DFT results

Formula	Space group	System	Method	Remark	Result
Mg1 O1	-	Be_{Mg}, with the pure elements as reservoirs	rev-vdW-DF2 with HSE06 band edges	not checked against measurements	formation energy with Fermi level in mid gap 1.53 eV; most stable charge with Fermi level in mid gap 0.00 e
a-SiO2 surface, OH coverage 4.1 nm⁻²	-	etch step (*O)3Si(OH) + H2O(g) → (*O)2Si(OH)2 + *OH (H2O breaking the Si-O back bond), at a site where one Si atom starts bonded to O at 1.60, O at 1.63, O at 1.64, O at 1.64 Å, 1.45 nm² cell	r2SCAN+rVV10	one patch of a glass that a learned potential made; one site of one small amorphous model; the surface is metastable, as it has a lower form	zero-point correction to the activation barrier (from the adsorbed state) -0.08 eV; zero-point correction to the transition-state energy (relative to the separated reactants) 0.03 eV; zero-point correction to the adsorption energy before reaction 0.11 eV; zero-point correction to the reaction energy (from the separated reactants to the product) 0.08 eV
Pca2_1 Hf0.5Zr0.5O2 (110) slab in vacuum (8 cation layers)	-	polar axis c, Hf and Zr in alternate planes, with 3 × (O replaced by NH) on each face per 37 Å² cell	HSE06 on r2SCAN+rVV10 geometries	not checked against measurements	surface energy (mean of both faces, relative to the crystal and free NH3 and H2O at 0 K) 2.9 J/m²; energy relative to the bulk monoclinic (P21/c) phase and free NH3 and H2O at 0 K 892.3 meV per cation; energy of the crystal that it was cut from relative to the bulk monoclinic (P21/c) phase 67.1 meV per cation; energy change from the bare film (per O replaced by NH, taking up NH3 and giving off H2O, negative if favorable) 0.983 eV
Mg/Ta co-doped tetragonal HfO2 (P42/nmc) with 6.25% Mg and 12.5% Ta on the cation sites	-	stress-free, one quasi-random Hf26Ta4Mg2O64 cell	PBEsol	not checked against measurements; the tetragonal cell is distorted, and is tetragonal only on average	mean optical permittivity 5.20
amorphous HfO2 bearing 6.7 OH groups per square nanometer	-	Mo atom (bonded to 2 O and 2 Cl, and to 2 O of the surface) of intact adsorbed MoO2Cl2, coverage 0.84 per nm²	PBEsol ΔSCF on r2SCAN+rVV10 geometries	its lab check passed, but had no case like this; one small patch, and a learned potential made the glass; its calibration, in a metal, may not carry over; less sure, as electrons probably drifted into a level that the hole pulls down; functionals disagree widely; less sure for a transition metal in a compound	core-level Mo 3d5/2 binding energy (from the vacuum level of the adsorbate-free surface, calibrated to one measured line) 236.78 eV
diamond cubic Si	Fd-3m	Ir on Si's site, charge 0, spin 1/2, about C3v symmetry, nucleus: Si with 1 Ir at 2.34 Å and 3 Si at 2.35 Å, 2.34 Å from the atom with the most spin	DD-PBE0 on HSE06 geometries	the isotropic part lacks core polarization	isotropic ²⁹Si hyperfine coupling a -46.9 MHz; axial ²⁹Si hyperfine coupling b (A∥ = a + 2b) -20.4 MHz
pristine tungsten (110) substrate	-	Ru atom (bonded to 4 O) of intact adsorbed RuO4, coverage 0.88 per nm²	RPBE ΔSCF on r2SCAN+rVV10 geometries	not checked against measurements; partly dissociated, with a bond stretched by over 18%; at best metastable, as a reacted form is lower; less sure for a transition metal in a compound	core-level Ru 3d5/2 binding-energy shift (relative to Ru bonded to 4 O in gaseous RuO4, after adding the adsorbate-free surface's work function) -9.50 eV
adsorbate-free Cu2O(111)	-	ordered monolayer of the sulfonic acid C8H18O3S (R-SO3H → RSO3* + H*, R = octyl, H* on a surface anion), 3.23 molecules per nm², 1 per cell	r2SCAN+rVV10 on rev-vdW-DF2 geometries	not checked against measurements; a non-stoichiometric surface may be more stable; includes a rearrangement of the surface	reaction energy per molecule (from the uncoated surface and the gas, negative if favourable) -2.83 eV
low-density amorphous InGaZnO4 (4.75 g/cm³)	-	O atom (bonded to 1 In, 1 Ga and 2 Zn at 1.90 to 2.29 Å), defect-free, quenched sample 8	r2SCAN with semicore states	such values missed their lab check; a learned potential made the glass	quadrupole coupling C_Q of ¹⁷O -2.38 MHz
Ge_2O≡Ge dangling bond near the Ge(001)/GeO2 interface	-	0.8 Å into the Ge from interface 1	HSE06	one site in one model; this method failed its lab check on Si and SiC	effective correlation energy U (charge 0) 0.30 eV
amorphous InGaZnO_x (In/Ga/Zn molar ratio 4/2/3)	-	O atom (bonded to 2 In and 2 Zn; 2.46 Å from the defect) at an O vacancy (charge 0; the missing O was bonded to 3 In and 1 Zn; nearest metals In at 1.7 Å, In at 2.1 Å, Zn at 2.4 Å, In at 2.7 Å and Zn at 3.1 Å)	r²SCAN	not checked against measurements; a learned potential made the glass; it may ionize in a larger cell; with the core hole its sign may differ	initial-state O 1s binding-energy shift (relative to its element's mean in the defect-free film) -0.48 eV; initial-state O 1s binding-energy shift (relative to the same atom without the defect) 0.03 eV
SiBrI2 adsorbed on Si-terminated t-MoSi2(112)	-	-	rev-vdW-DF2	this method missed its lab check	formation energy (against HBr(g), SiH4(g), HI(g) and H2(g)) -3.58 eV
amorphous In-Ga-Zn oxide (In:Ga:Zn = 2:1:2)	-	Zn atom (neighbours O at 1.91, 1.94 and 2.04 Å; nearest metal Ga at 3.01 Å; 1.86 Å from the defect) at an O vacancy (charge +1; the missing O was bonded to 1 In, 1 Ga and 1 Zn; nearest metals Ga at 1.8 Å, Zn at 1.9 Å, In at 2.4 Å, Zn at 3.3 Å and Zn at 3.4 Å)	HSE06 on r2SCAN geometries	a learned potential made the glass; this form is never the stable one in HSE06	net s spin on the atom (in its PAW sphere) 0.045 electrons; net p spin on the atom (in its PAW sphere) 0.049 electrons; net d spin on the atom (in its PAW sphere) 0.007 electrons
Ga2O3 in the amorphous phase	-	O atom (bonded to 3 Ga; 3.38 Å from the defect) at an O vacancy holding one H (charge -1; as H on metal; the missing O was bonded to 4 Ga; nearest metals Ga at 1.9 Å, Ga at 2.1 Å, Ga at 2.2 Å, Ga at 2.3 Å and Ga at 3.2 Å)	r²SCAN	not checked against measurements; a learned potential made the glass; metals trap two of the electrons, and in HSE06 such forms are almost never as stable as charge +1; without the cell's charged background, about 0.2 eV higher per unit of positive charge; with the core hole its sign may differ	initial-state O 1s binding-energy shift (relative to its element's mean in the defect-free film) -0.18 eV; initial-state O 1s binding-energy shift (relative to the same atom without the defect) -0.09 eV
Ge	-	Ti_{Ge}, net spin 1 μB at charge -1 and 2 μB at charge -2, in a metastable form at charge -1	HISS	it has rearranged away from the named sites; a lower state was found; this level is far from its measurements; such values missed their lab check	relaxation energy (charge -1, from the geometry of charge -2) 0.07 eV; Huang Rhys factor (charge -1, from the geometry of charge -2) 5.0; effective phonon energy (charge -1, along the -1/-2 configuration coordinate) 14 meV; relaxation energy (charge -2, from the geometry of charge -1) 0.07 eV; Huang Rhys factor (charge -2, from the geometry of charge -1) 5.1; effective phonon energy (charge -2, along the -1/-2 configuration coordinate) 14 meV
Ta lattice-matched in-plane to an Ir(111) substrate	-	-	r2SCAN+rVV10	-	lower principal misfit strain (positive if stretched) (against its own bcc (110)) -17.7 %; higher principal misfit strain (positive if stretched) (against its own bcc (110)) 0.8 %; biaxial misfit strain (positive if stretched) (against fcc (111) at the same volume per atom) -7.6 %
gaseous Si(GeH3)F3	-	name: trifluoro(germyl)silane	ωB97X-D3(BJ)	-	zero-point energy 0.912 eV; lowest harmonic wavenumber 95 cm-1; highest harmonic wavenumber 2209 cm-1
gaseous SnH3F	-	name: fluorotrihydridotin	ωB97M-V//ωB97X-D3(BJ)	not checked against measurements	vertical ionization energy 11.96 eV; adiabatic ionization energy (the cation is rearranged) 9.09 eV; adiabatic electron affinity 0.19 eV; anion vertical detachment energy 1.83 eV
cyclo[CH(SiCl3)CHCHCHCH] adsorbed on Ni/Si-terminated NiSi(010) (axes b < a < c)	-	-	rev-vdW-DF2	-	zero-point energy change on adsorption 0.02 eV; net Bader charge on the adsorbate -1.26 e; work function change on adsorption (one adsorbate per 1.16 nm²) -0.11 eV; highest harmonic wavenumber of the adsorbate 3111 cm-1
an isolated pair of neutral Ca and La atoms	-	lowest electronic state found	scalar-relativistic r2SCAN	-	energy of the next electron configuration found above the lowest (2.4 Å apart) 0.02 eV; energy of the next electron configuration found above the lowest (2.6 Å apart) 0.07 eV; energy of the next electron configuration found above the lowest (2.8 Å apart) 0.09 eV
amorphous InGaZnO_x (In/Ga/Zn molar ratio 3/1/1)	-	O atom (bonded to 3 In; 3.25 Å from the defect) at interstitial H (charge -1; as H on metal; nearest metals In at 1.8 Å, Ga at 1.8 Å, In at 3.1 Å, Ga at 3.1 Å and In at 3.4 Å)	r²SCAN	such values missed their lab check; a learned potential made the glass; usually not the lowest form at this charge	quadrupole coupling C_Q of ¹⁷O 5.59 MHz; field-gradient asymmetry η 0.70
amorphous Ga-Zn mixed oxide with a molar Ga-to-Zn ratio of 1:5	-	Zn atom (neighbours O at 1.91 and 1.91 Å; nearest metal Zn at 2.61 Å; 2.23 Å from the defect) with the most spin in its sphere at an O vacancy holding one H (charge 0; as H on metal; the missing O was bonded to 4 Zn; nearest metals Zn at 1.7 Å, Zn at 2.1 Å, Zn at 2.2 Å, Zn at 2.7 Å and Ga at 3.2 Å)	r²SCAN	not checked against measurements; a learned potential made the glass; it may ionize in a larger cell; the isotropic part lacks core polarization; this form is never the stable one in HSE06	isotropic ⁶⁷Zn hyperfine coupling 502 MHz; principal ⁶⁷Zn hyperfine value (smallest in size) 493 MHz; principal ⁶⁷Zn hyperfine value (middle in size) 496 MHz; principal ⁶⁷Zn hyperfine value (largest in size) 516 MHz
the gas-phase ion-pair formation e⁻ + GeMeI → GeI⁺ + CH3⁻ + e⁻	-	-	B2GP-PLYP-D3(BJ)//ωB97X-D3(BJ)	not checked against measurements	thermochemical threshold energy at 0 K 9.77 eV
the gas-phase ion-pair formation e⁻ + TMDSO → (CH3)2SiHOSiH(CH2)CH3⁺ (rearranged) + H⁻ + e⁻	-	parent molecule: 1,1,3,3-tetramethyldisiloxane	PBE0-D3(BJ)//ωB97X-D3(BJ)	not checked against measurements	thermochemical threshold energy at 0 K 9.09 eV